We ran the study of a defect (r2SCAN+rVV10, against HSE06's band edges) on interstitial C in MgHg2Cd2Te5 [I-4m2] and found that its E_f(defect) at EF = (EV + EC)/2 for the most favorable chemical potentials is 4.93 eV and its ΔEf of the interstitial (EF at mid-gap, μ of the pure element) is 4.93 eV.

When Sn on Se's site in ZnBe2Se3 [Cc] is calculated with the study of a defect (r2SCAN, against HSE06's band edges, with one trapped carrier's self-interaction removed), the E_f(defect) at EF = (EV + EC)/2 for the most favorable chemical potentials is 2.94 eV.

When Ga on Al's site in MgGaAlO4 [P4122] is calculated with the study of a defect (r2SCAN, against HSE06's band edges, with one trapped carrier's self-interaction removed), the E_f(defect) at EF = (EV + EC)/2 for the most favorable chemical potentials is 0.17 eV.

We ran the study of a defect (r2SCAN+rVV10, against HSE06's band edges) on the Mg_i defect in Ge2TeSe [Pm] and found that its E_f(defect) at EF = (EV + EC)/2 for the most favorable chemical potentials is 2.77 eV and its ΔEf of the interstitial (EF at mid-gap, μ of the pure element) is 0.27 eV.

When the Cl_i defect in cesium indium antimonide Cs2In2Sb3 [P21/c] is calculated with the study of a defect (r2SCAN+rVV10, against HSE06's band edges), the E_f(defect) at EF = (EV + EC)/2 for the most favorable chemical potentials is 1.01 eV and the ΔEf of the interstitial (EF at mid-gap, μ of the pure element) is -2.25 eV.

We ran the study of a defect (r2SCAN, against HSE06's band edges) on the Co_i defect in strontium hafnium oxide Sr4HfO6 [R-3c] and found that its E_f(defect) at EF = (EV + EC)/2 for the most favorable chemical potentials is 3.29 eV and its ΔEf of the interstitial (EF at mid-gap, μ of the pure element) is 3.29 eV.

We ran the study of a defect (r2SCAN, against HSE06's band edges) on the Cl_i defect in zinc blende GaN and found that its E_f(defect) at EF = (EV + EC)/2 for the most favorable chemical potentials is 8.10 eV and its ΔEf of the interstitial (EF at mid-gap, μ of the pure element) is 6.41 eV.

We ran the study of a defect (r2SCAN, against HSE06's band edges) on the Tc_Si defect in 4H-SiC and found that its E_f(defect) at EF = (EV + EC)/2 for the most favorable chemical potentials is 3.89 eV and its mid-gap defect formation energy minimised over sites and allowed chemical potentials is 3.87 eV.

We ran the study of a defect (r2SCAN, against HSE06's band edges) on Sr on La's site in La3SnO6 [R-3] and found that its E_f(defect) at EF = (EV + EC)/2 for the most favorable chemical potentials is -0.83 eV.

When the H_i defect in AgC2N3 [P3121] is calculated with the study of a defect (r2SCAN+rVV10, against HSE06's band edges, with one trapped carrier's self-interaction removed), the E_f(defect) at EF = (EV + EC)/2 for the most favorable chemical potentials is 1.60 eV.

We ran the study of a defect (r2SCAN, against HSE06's band edges) on the Na_i defect in chalcopyrite CdGeAs2 and found that its E_f(defect) at EF = (EV + EC)/2 for the most favorable chemical potentials is 0.86 eV and its ΔEf of the interstitial (EF at mid-gap, μ of the pure element) is -0.21 eV.

When the Pt_i defect in GaGe2Sb [I-42d] is calculated with the study of a defect (r2SCAN+rVV10, against HSE06's band edges), the E_f(defect) at EF = (EV + EC)/2 for the most favorable chemical potentials is 2.43 eV.

We ran the study of a defect (r2SCAN, against HSE06's band edges) on the Co_i defect in scheelite-type BaMoO4 and found that its E_f(defect) at EF = (EV + EC)/2 for the most favorable chemical potentials is 1.14 eV and its ΔEf of the interstitial (EF at mid-gap, μ of the pure element) is 1.14 eV.

When the Zn_i defect in LiNbO3-type ZnSnO3 is calculated with the study of a defect (r2SCAN, against HSE06's band edges), the E_f(defect) at EF = (EV + EC)/2 for the most favorable chemical potentials is -0.57 eV and the ΔEf of the interstitial (EF at mid-gap, μ of the pure element) is -1.04 eV.

When the Mn_i defect in gallium aluminum oxide GaAl7O12 [R-3] is calculated with the study of a defect (r2SCAN, against HSE06's band edges), the E_f(defect) at EF = (EV + EC)/2 for the most favorable chemical potentials is 5.26 eV and the ΔEf of the interstitial (EF at mid-gap, μ of the pure element) is 4.54 eV.

When interstitial N in MgGa2SiN4 [I-42m] is calculated with the study of a defect (r2SCAN, against HSE06's band edges), the E_f(defect) at EF = (EV + EC)/2 for the most favorable chemical potentials is 5.38 eV and the ΔEf of the interstitial (EF at mid-gap, μ of the pure element) is 4.35 eV.